Q: What does PET-OMat-S (machine-learned potential) give for the (001) face of orthorhombic TiTa6W5 [Immm] (20.5 Å thin film)?
A: The γ_surf is 2.7 J m⁻².

Q: What does DFT (LDA) give for the (010) surface of TiCo6Al5 [Cmmm] (18.1 Å film) (remark: doubtful: it includes the strain energy of another functional's geometry)?
A: The γ_surf is 2.3 J m⁻².

Q: What does DFT (r2SCAN) give for the (001) face of monoclinic Pd3AuSn [C2/c] (4.6 Å thin film)?
A: The γ_surf is 1.1 J m⁻².

Task: estimate the SG4 result for the (110) surface of In2BiTe [Cmcm] (9.1 Å film) (remark: doubtful: it includes the strain energy of another functional's geometry).
Answer: γ_surf 0.3 J m⁻²

Q: What does r2SCAN+rVV10 give for the (10-11) face of rhombohedral Y2Ni2Se [R-3m] (13.4 Å thin film) (remark: doubtful: it includes the strain energy of another functional's geometry)?
A: The γ_surf is 1.7 J m⁻².

Q: What does hybrid DFT (HSE06) give for the (010) face of monoclinic Bi3AsS3 [P2_1/m] (8.2 Å thin film)?
A: The γ_surf is 0.2 J m⁻².

Task: estimate the DFT (PBEsol) result for the (11-20) face of rhombohedral KBrF6 (potassium hexafluorobromate(V)) [R-3m] (3.8 Å thin film).
Answer: γ_surf 0.1 J m⁻²

Q: What does SG4 give for the (010) face of monoclinic Ga5NPAs3 [Cm] (3.8 Å thin film) (remark: doubtful: it includes the strain energy of another functional's geometry)?
A: The γ_surf is 0.5 J m⁻².

Task: estimate the DFT (r2SCAN) result for the (100) face of tetragonal Ta4N5 [I4/m] (6.8 Å thin film).
Answer: γ_surf 2.2 J m⁻²

Q: What does DFT (r2SCAN) give for the (100) face of tetragonal Cu2CdSiS4 [I-42m] (8.1 Å thin film)?
A: The γ_surf is 0.9 J m⁻².

Task: estimate the DFT (PBEsol) result for the (100) surface of SrMnGe [P4/nmm] (4.0 Å film).
Answer: γ_surf 1.1 J m⁻²

Task: estimate the r2SCAN+SOC result for the (11-20) face of Ti2GaC MAX phase [P6_3/mmc] (6.1 Å thin film) (remark: doubtful: it includes the strain energy of another functional's geometry).
Answer: γ_surf 2.5 J m⁻²

Task: estimate the HSE12s result for the (10-10) surface of Pt2PdTe6 [P-31m] (12.1 Å film) (remark: doubtful: it includes the strain energy of another functional's geometry).
Answer: γ_surf 0.8 J m⁻²

Task: estimate the DFT (r2SCAN) result for the (110) face of cubic RbK2P [Fm-3m] (14.0 Å thin film).
Answer: γ_surf 0.3 J m⁻²

Q: What does DFT (r2SCAN) give for the (10-10) face of trigonal BaCoO2 [P3_121] (6.6 Å thin film)?
A: The γ_surf is 0.7 J m⁻².

Task: estimate the DFT (r2SCAN) result for the (101) surface of V5Pt4Ni [P4/mmm] (7.9 Å film).
Answer: γ_surf 2.7 J m⁻²